DFT results

PBEsol predicts that a neutral Ga vacancy (site 2 of 3) in Ba2PtZn3Ga4 (P-4m2) (30-atom cell, from the pure elements) has a formation energy E_f of 1.04 eV. r²SCAN predicts that a neutral vacancy on the Rh sublattice (VRh) in cubic perovskite ScRh3B (35-atom supercell, referenced to the pure elements) has a formation energy E_f of 1.17 eV. PET-OMat-S (machine-learned potential) gives a neutral vacancy on the Ta sublattice (VTa) (15-fold site) in Ta4Ga2N (Pbam) (28-atom supercell, referenced to the pure elements) a formation energy E_f of 2.41 eV. r2SCAN+D3(BJ) predicts that a neutral S vacancy (next to 1 Hg and 3 Zn) in CdHg2Zn3S6 (P3m1) (48-atom cell, from the pure elements) has a formation energy E_f of 2.43 eV. MACE-MPA-0 (machine-learned potential) gives a neutral Mg interstitial in SrMg4In8 (C2/m) (26-atom cell, from the pure elements) a formation energy E_f of 0.68 eV. MACE-MPA-0 (machine-learned potential) gives a neutral Ge-on-Sn antisite defect (GeSn) (next to 2 C) in Sn2Si6C5Ge3 (Pm) (32-atom supercell, referenced to the pure elements) a formation energy E_f of -0.91 eV. r2SCAN+SOC predicts that a neutral F vacancy in TlPdF3 (Pm-3m) (40-atom cell, from the pure elements) has a formation energy E_f of 3.07 eV. BEEF-vdW predicts that a neutral vacancy on the Rb sublattice (VRb) in Cs2RbGaF6 (Fm-3m) (40-atom supercell, referenced to the pure elements) (remark: doubtful: it includes the strain energy of another functional's geometry) has a formation energy E_f of 5.91 eV. PET-OMat-S (machine-learned potential) predicts that a neutral vacancy on the Pd sublattice (VPd) in Ba4Pd3 (I-43d) (Ba-rich environment, 28 atoms per supercell) has a formation energy E_f of -0.23 eV. HSE06 gives a neutral vacancy on the Te sublattice (VTe) (next to 3 Mo) in WMo3S4Te4 (Pmm2) (24-atom supercell, referenced to the pure elements) (remark: doubtful: it includes the strain energy of another functional's geometry) a formation energy E_f of 2.80 eV. r²SCAN predicts that a neutral vacancy on the Fe sublattice (VFe) in Ru2FeAl (P4/mmm) (32-atom supercell, referenced to the pure elements) has a formation energy E_f of 2.90 eV. AM05 gives a neutral Li-on-Ca antisite defect (LiCa) in LiCaCl3 (R3c) (40-atom supercell, referenced to the pure elements) (remark: doubtful: it includes the strain energy of another functional's geometry) a formation energy E_f of 4.85 eV.